{"formula": "Ti8Cu3Zn", "sg": "No. 123", "xc": "r2SCAN", "CIE L*": 82, "CIELAB a*": -4, "b*": 5, "C*": 6}